DFT results

With HSE06, we obtain for a (100) thin film of CaScSe2 (about 8 Å thick ({110} on the underlying cubic axes), with Mg for the outermost Ca) a computed electronic band gap of 0.00 eV. With AM05, we obtain for the (110) surface plane of BaCuScTe3 (space group P2_1/m, No. 11) (7.6 Å film) (remark: doubtful: it includes the strain energy of another functional's geometry) a γ_surf of 0.41 J/m2. With HSE06, we obtain for CuGe2Mn5 (space group Amm2, No. 38) a computed electronic band gap of 0.00 eV. With HSE06, we obtain for Be substituting for Pb (site 2 of 2) in Pb3O4 (space group Pbam) (1 in 12) a computed largest Eg near the Fermi energy of 2.169 eV and a computed HOMO-LUMO energy gap ΔEHL of 2.169 eV. In the lab, undoped Pb3O4 (red lead, P42/mbc) shows a band gap of 2.25 eV. Calculations on the (110) surface of CaYAuGe (space group F-43m) (7.5 Å film) with HSE06 yield a computed electronic band gap of 0.00 eV. Calculations on the (001) surface plane of Al6Au2Pd (space group Immm, No. 71) (6.3 Å film) with r2SCAN+rVV10 yield a work function φ of 4.64 eV. Calculations on BaGaLiP2 (space group C2/m, No. 12) with HSE12 yield a computed electronic band gap of 1.41 eV. Calculations on the (100) surface of Sr2TiO3F2 (space group P4/nmm) (9.4 Å film) with r2SCAN+D3(BJ) yield a γ_surf of 0.96 J/m2. Calculations on the (100) surface plane of NaCuF3 (sodium copper trifluoride) (space group Pnma, No. 62) (5.6 Å film) with r2SCAN+D3(BJ) yield a magnetic moment per atom of 0.20 μB per atom. With r2SCAN, we obtain for neutral interstitial N (N(i)) in PSZr (space group C2/m, No. 12) (30-atom cell) a maximum change in position of a host atom of 0.171 Å. Calculations on Li substituting for Cd in Cd2GeAs4 (space group Pnma) (1 in 8) with r2SCAN yield a substitutional energy of -0.48 eV. Calculations on vanadium-site Bi (Bi(V)) in vanadium aluminum carbide MAX phase (1 in 16) with vdW-DF yield an electronic density of states near the Fermi level (within about 0.4 eV) of 0.614 states/eV per atom. With PBEsol, we obtain for the (11-20) surface plane of Br6MnRbV (space group P312, No. 149) (13.3 Å film) a work function φ of 5.38 eV. Calculations on Sr-site K (KSr) (site 1 of 2) in BrClCuO2Sr2 (space group I4mm, No. 107) (1 in 10) with PBEsol yield a substitutional energy of 3.27 eV. With HSE06, we obtain for the (010) surface of Pb4SnS2Se3 (space group Cm) (4.2 Å film) a computed minimum direct energy gap of 2.034 eV. Calculations on a 2D sheet of AsNbO4 (space group P-1, No. 2) (2 layers) with r2SCAN+D3(BJ)-ATM yield an ionization potential (IP) of 6.57 eV. Calculations on a 2D sheet of Mo2S6Ti (space group Cm, No. 8) (1 layer) with r2SCAN+D3(BJ) yield an E_vac − E_CBM of 6.07 eV. Calculations on GaIn4Pt (space group P4/mmm, No. 123) with r2SCAN yield a length of lattice vector a of 4.592 Å, a unit-cell parameter c of 6.568 Å, a calculated density of 8.682 g/cm3, an average nearest-neighbor distance ⟨dNN⟩ of 2.798 Å and an average distance between In and its 10 nearest neighbours of 3.085 Å. With r2SCAN, we obtain for the (110) surface plane of Ni3SbSn2 (space group Cmcm, No. 63) (5.9 Å film) a γ_surf of 1.26 J/m2. Calculations on F6HPd (space group C2/m, No. 12) with HSEsol yield an electronic density of states near the Fermi level (within about 0.4 eV) of 0.275 states/eV per atom. Calculations on the (0001) surface plane of Mo2Ti3 (space group R-3m, No. 166) (9.1 Å film) with r2SCAN yield a work function φ of 3.71 eV. Calculations on the (100) surface of GaAl4As4Sb (space group I-4m2) (6.1 Å film) with r2SCAN+rVV10 yield an ionization potential (IP) of 5.13 eV. Calculations on the (11-20) surface plane of CaHfO3 (calcium hafnate) (space group R-3, No. 148) (5.5 Å film) with AM05 yield a computed electronic band gap of 3.98 eV. Calculations on the (100) surface plane of Cu2O5Y2 (space group C2/m, No. 12) (5.7 Å film) with HSE06 (remark: doubtful) yield a work function φ of 4.98 eV.